Calculated properties

Te2 W1 (space group C2/m)
functional: LDA
remark: doubtful: it includes the strain energy of another functional's geometry
energy relative to the R3m structure: -16.98 meV/atom

Na3HgF6 (space group R3), at 8 GPa
functional: PBEsol
volume: 12.5 Å³/atom

BaSr3Mg2As4 (space group Cm), +0.75% uniaxial strain along [001]
functional: HSE06
calculated smallest direct gap: 1.668 eV

Al1 Mn1 V1 (space group I4mm)
functional: HSE06
lowest optical phonon at the zone centre (negative if imaginary): 252.8 cm⁻¹

Al3 In1 S4 Se2 (space group Cm)
functional: HSE06
calculated band gap: 3.23 eV

Ba2 Bi2 Cu1 Li1 (space group P-6m2)
functional: HSE06
calculated band gap: 0.46 eV

ordered Mg0.75Zn0.25Se (space group P-43m)
functional: PET-OMAD-S (machine-learned potential)
longitudinal speed of sound in a polycrystal: 4.328 km/s
transverse speed of sound in a polycrystal: 2.038 km/s
elastic Debye temperature: 233.0 K

Ge4 Mn1 Ni3 Y2 (space group C222)
functional: r2SCAN
remark: doubtful: a missing or small moment may come from starting with too little spin, or none
volume: 15.9 Å³/atom

Ag4 Co1 Ni1 (space group P4/mmm), lattice parameters set to CoNiCu4 values
functional: TM
magnetic moment: 0.24 μB/atom

Cd2Zn3Se3TeS (space group Cm)
functional: HSE06
volume: 25.7 Å³/atom

scheelite-type YVO4, under uniaxial strain of +2% in the [001] direction, other dimensions fixed
functional: r2SCAN
energy relative to the unstrained cell: 3.141 meV/atom
uniaxial stress, positive in tension: 4.135 GPa

In4AlN2Sb3 (space group R3m)
functional: r2SCAN
density of states within about 0.2 eV of the Fermi level: 0.205 states/eV per atom

Mo6 Ta2 Ti1 Zr1 (space group Amm2)
functional: r2SCAN
density of states within about 0.2 eV of the Fermi level: 0.832 states/eV per atom

B2 S5 Sr2 (space group P1)
functional: r2SCAN
remark: doubtful: the result may have an error that comes from the set-up or the analysis
mean distance from Sr to its 8 nearest neighbours: 3.107 Å

Ge1 S2 Sc4 Si1 (space group I-4m2), lattice parameters set to Y4SiGeS2 values
functional: r2SCAN
mean distance to the nearest neighbour: 2.820 Å
mean distance from the Sc site to its 6 nearest neighbours: 2.860 Å

Cu2 Ga1 Se4 Tl1 (space group I-42m)
functional: N12
calculated band gap: 0.00 eV

zincblende MgSe
functional: PBEsol
remark: without LO-TO splitting
highest zone-center phonon: 270 cm-1

S2 Se1 Sr3 (space group P-3m1)
functional: PBEsol
electron effective mass: 0.39 m_e

Ag1 Hg2 In1 Te4 (space group I-42m)
functional: PBEsol
elastic constant C44: 20.46 GPa
highest zone-centre vibration of the computed cell: 160.8 cm⁻¹
Poisson's ratio (Hill average): 0.352
longitudinal speed of sound in a polycrystal: 2.987 km/s
transverse speed of sound in a polycrystal: 1.429 km/s
elastic Debye temperature: 148.0 K

Cs2RbPF6 (space group Fm-3m)
functional: HSE12s+SOC
calculated band gap: 5.25 eV

Cu4 Pd1 Sr1 (space group F-43m)
functional: HSE06
density of states within about 0.2 eV of the Fermi level: 0.176 states/eV per atom

wurtzite SiGe (space group P63mc), at 4 GPa
functional: PET-MAD-S 1.6 (machine-learned potential)
volume: 20.5 Å³/atom

Bi1 Cd1 F6 Li1 (space group P3)
functional: AM05
remark: doubtful: it includes the strain energy of another functional's geometry
formation energy: -2.39 eV/atom

Zn2CdHgS3Se (space group Pm)
functional: Stillinger-Weber (force field)
volume: 23.1 Å³/atom